DFT results

Calculations on the fluorine-on-oxygen substitutional defect in InGaZnO₄ (amorphous, low density, 5.24 g/cm³) (EF at CBM, vs. ½F₂ and ½O₂, original O-site coordination: 1 Zn (2.00 Å) + 2 In (2.04, 2.05 Å)) with r2SCAN (remark: a learned potential made the glass; not checked against measurements; one site in one model) yield a formation energy (charge +1) of -1.34 eV. With r2SCAN, we obtain for interstitial Zr in β-Si3N4 in P63/m (in the lowest form on its migration path) (remark: the supercell may bias an open shell's anisotropy; not checked against measurements) a lowest principal value of the elastic dipole (positive if it expands the crystal) (charge +2, Fermi level at the valence band top) of 4.4 eV, a middle principal value of the elastic dipole (positive if it expands the crystal) (charge +2, Fermi level at the valence band top) of 10.4 eV and a highest principal value of the elastic dipole (positive if it expands the crystal) (charge +2, Fermi level at the valence band top) of 10.4 eV. Calculations on the reaction Al(HCOO)2* + F* → Al vacancy + AlF(HCOO)2(g) at a top Al atom (originally bonded to 4 F and 2 O) on amorphous-phase AlOF (rebuilt surface structure, A_cell = 1.39 nm²) with HSE06-D3(BJ)//r2SCAN+rVV10 (remark: not checked against measurements; a state may be metastable; one site of one small amorphous model) yield a desorption energy of the etch product of 5.82 eV. With PBEsol Born charges, we obtain for the cell's unreacted Si-H bonds (14, held in place) around the step H* + H* → H2(g) (with one atom from each of two neighbouring top atoms that aren't dimerised (SiH-H and GeH-H); each site atom also has an outer H) on H-covered Si(001)-2×1 (2.4 nm² cell) (remark: not checked against measurements; the product may have lower forms; rough, from few k-points) a summed infrared intensity of their stretches (after the step, field normal to the surface) of 187 km/mol. Calculations on hexagonal Bi₅La₃Ti in P6₃/mcm, No. 193 (DFT-r2SCAN optimised crystal structure) with PBEsol + Boltzmann transport with a constant mean free path (remark: the same calculation in r2SCAN missed its lab check; without dispersion, so weakly bound layers or chains may lie too far apart; the mean Hall coefficient's sign depends on the scattering that is assumed; so anisotropic that a polycrystal's value can lie far from the mean) yield an ordinary weak-field Hall coefficient at 295 K (negative if electron-like) (field along a) of 7.42 ×10⁻¹⁰ m³/C, an ordinary weak-field Hall coefficient at 295 K (negative if electron-like) (field along c) of -30.7 ×10⁻¹⁰ m³/C and an ordinary weak-field Hall coefficient at 295 K (negative if electron-like) (averaged over directions) of -5.29 ×10⁻¹⁰ m³/C. Calculations on gaseous Sn(nBu)Cl3 (name: butyltrichlorotin) with ωB97X-D3(BJ) yield a Sn-C distance (center to ligand) of 2.113 Å, a Sn-Cl distance (center to ligand) of 2.301 Å, a smallest C-Sn-Cl angle of 112 degrees, a largest C-Sn-Cl angle of 114 degrees, a smallest Cl-Sn-Cl angle of 106 degrees and a largest Cl-Sn-Cl angle of 107 degrees. With scalar-relativistic r2SCAN, we obtain for an isolated pair of neutral V and Sr atoms (lowest electronic state found, positive if the Sr end is positive) a dipole moment (0.25 Å apart) of 0.95 D, a dipole moment (0.3 Å apart) of 1.64 D, a dipole moment (0.35 Å apart) of 1.74 D, a dipole moment (0.4 Å apart) of 1.69 D, a dipole moment (0.45 Å apart) of 0.53 D and a dipole moment (0.5 Å apart) of -1.11 D. Calculations on gaseous MoF3(NH2) (name: amidotrifluoromolybdenum) with ωB97M-V//ωB97X-D3(BJ) yield a Mo 4d share of the orbital emptied by vertical ionization of 62 %, a F 2p share of the orbital emptied by vertical ionization of 20 %, a N 2p share of the orbital emptied by vertical ionization of 13 %, a share of the orbital emptied by vertical ionization that lies outside the free atoms' occupied shells of 5 % and a root-mean-square radius of the orbital emptied by vertical ionization of 1.4 Å. Calculations on Mn interstitial migration in beta-Ga₂O₃ in C2/m, No. 12 (path: the lowest for long-range travel along one line, charge +2) with HSE06 (remark: a rival form or path lies close; the supercell may bias an open shell's anisotropy; not checked against measurements) yield a slope of the migration barrier with tensile biaxial strain in the (001) plane of -92 meV/% and a slope of the migration barrier with tensile strain under uniaxial stress along [100] of -41 meV/%. Calculations on CH₃C(CH₂)OH on the (0001) surface of ruthenium with rev-vdW-DF2 (remark: this method missed its lab check on binding energies) yield a harmonic free energy of adsorption at 10 Pa (200 °C) of -0.23 eV, a harmonic free energy of adsorption at 10 Pa (300 °C) of 0.05 eV and a harmonic free energy of adsorption at 10 Pa (400 °C) of 0.33 eV. With CCSD(T)//ωB97X-D3(BJ), we obtain for the loss of O⁻ from POCl₂ on gas-phase electron attachment to leave neutral PCl₂ (remark: not checked against measurements) a thermochemical threshold energy at 0 K of 3.41 eV. With r2SCAN on r2SCAN+rVV10 geometries, we obtain for arsenic substituting for nitrogen at the 180-degree domain wall on (101̄0) in wurtzite GaN (IDB* zigzag wall, q = 0, 99 Å² of wall per defect, wall kept planar as it moves) (remark: not checked against measurements) a barrier for the wall to step through the defect (easier direction) of 3.498 eV, a barrier for the wall to step through the defect (harder direction) of 3.569 eV, a highest overall climb for the wall to pass the defect (easier direction) of 3.683 eV, a highest overall climb for the wall to pass the defect (harder direction) of 3.708 eV and a barrier for the same area of wall without the defect of 3.418 eV. Calculations on P(ads) on Mo(110) with rev-vdW-DF2 yield a net Bader charge on the adsorbate of -0.74 e, a work function change on adsorption (one adsorbate per 1.12 nm²) of 0.11 eV and a highest harmonic wavenumber of the adsorbate of 322 cm-1. Calculations on perovskite CaTiO3 with 2 Y for Ca and 2 Al for Ti in 8 formula units (one quasi-random cell, stress-free, space group P1) with r2SCAN+rVV10 (remark: not checked against measurements) yield a mean bond length of Y of 2.384 Å, a shortest bond of Y of 2.292 Å, an effective coordination number of Y of 7.7, a largest displacement of Y from its ideal site of 0.36 Å, a mean bond length of Ca of 2.454 Å and a shortest bond of Ca of 2.302 Å. With r2SCAN on r2SCAN+rVV10 geometries, we obtain for a C atom (in C4H4; bonded to H and C, and to 3 W of the surface) of reacted thiophene (split into C4H4 (on W) and S (on W)) on bare W(110) (coverage 0.88 per nm²) (remark: other products may be lower) a Bader charge of C (ground state) of -0.62 e, a Bader charge of C (with the core hole, counting its charge) of -1.32 e and an adsorbate's gain of Bader electrons with the core hole (which overstates the charge transfer) of 0.89. Calculations on Al(NMe2)3 adsorbed on bare Ir(111) (coverage 0.98 per nm², intact) with rev-vdW-DF2 (remark: the same calculation in r2SCAN+rVV10 missed its lab check; counts from the monomer, though the vapour can be largely dimers) yield an adsorption energy (negative if bound) of -3.38 eV. Calculations on perovskite BaTiO3 ((110) film at +2% biaxial strain, space group Cm, pseudocubic axes a ≤ b, single domain at 0 K and fixed strain) with PBEsol (remark: the same calculation in r2SCAN+rVV10 missed its lab check; the cell is polar, so this may be a frozen ferroelectric's response) yield a permittivity between fields of ±1 MV/cm (normal to the film) of 47.4, a polarization induced by 1 MV/cm (normal to the film, in the stiffer sense) of 4.10 μC/cm² and an energy density stored at 1 MV/cm (normal to the film, in the stiffer sense) of 2.07 J/cm³. With PBEsol on r2SCAN geometries, we obtain for a-SiOₓ, x = 1.5, with a single In interstitial (in charge state +3, EF = (E_VBM + E_CBM)/2, averaged over the most favourable site per cell) (remark: not checked against measurements; the glass is a bond-switching model; charge or spin leaves the guest in some cells) a solution energy (against bulk In) of 6.06 eV and a solution energy (against a free In atom) of 3.34 eV. Calculations on CF3COOH adsorbed on bare Cu(111) surface (lateral cell area 0.88 nm², under 10 Pa of gas) with transition-state theory on r2SCAN+rVV10 yield a log10 of the equilibrium fractional coverage by the intact molecule, ignoring reactions (250 °C) of -7.5. Calculations on MoO₂Cl₂ adsorbed on hydroxylated monoclinic HfO₂(1̄11), with 2.3 terminal OH, 2.3 bridging OH and 2.3 H₂O per nm² (intact molecule, surface coverage 0.76 nm^-2) with ωB97M-V//r2SCAN+rVV10 (remark: not checked against measurements; a bond of the surface opens) yield an adsorption energy (negative if bound) of -2.26 eV. Calculations on Sr-substituted polar orthorhombic HfO₂ with Sr on 9.38% of cation sites and 4.69% of the O sites vacant to compensate it (at zero stress, single quasirandom Hf₂₉Sr₃O₆₁ supercell without domain walls, tensor axes: 1 long axis, 3 along P (P = 0 in fluorite)) with r2SCAN (remark: not checked against measurements; the polar phase is strongly distorted; uncertain, as one strain is very soft) yield a piezoelectric constant d31 of 1.6 pm/V, a piezoelectric constant d32 of -1.8 pm/V, a piezoelectric constant d15 of 8.5 pm/V and a piezoelectric constant d24 of 11.7 pm/V. Calculations on H_O (one H on an O site) in amorphous In-Ga-Zn oxide with In:Ga:Zn = 4:2:3 (per-site values, averaged) with HISS (remark: a learned potential made the glass; not checked against measurements; in r2SCAN it would probably ionise first at some sites) yield a lowest single-hop barrier (charge +1, from H on metal to a hydroxyl) of 1.47 eV and a lowest single-hop barrier (charge +1, H moves among the metals) of 1.88 eV. Calculations on a C atom (in C4H10Ga; bonded to 2 H, C and Ga) of reacted GaEt3 (split into C4H10Ga (on Al and O) and C2H5 (on Al)) on clean α-Al₂O₃(0001) surface (adsorbed at an areal density of 0.73/nm²) with r2SCAN on r2SCAN+rVV10 geometries (remark: other products may be lower) yield a Bader charge of C (ground state) of -0.33 e, a Bader charge of C (with the core hole, counting its charge) of -1.15 e and an adsorbate's gain of Bader electrons with the core hole (which overstates the charge transfer) of 0.19. Calculations on an O atom (bonded to 1 In and 2 Ga; 2.45 Å from the defect) at an O vacancy holding one H (charge -1; as H on metal; the missing O was bonded to 2 In and 1 Ga; nearest metals Ga at 1.8 Å, In at 1.8 Å, In at 2.0 Å, Ga at 3.2 Å and Ga at 3.2 Å) in amorphous In-Ga-Zn-O (In:Ga:Zn = 1:3:2) with HSE06 on r2SCAN geometries (remark: such values missed their lab check; a learned potential made the glass; it may ionize in a larger cell; metals trap two of the electrons, and in HSE06 such forms are almost never as stable as charge +1) yield a quadrupole coupling C_Q of ¹⁷O of 5.93 MHz.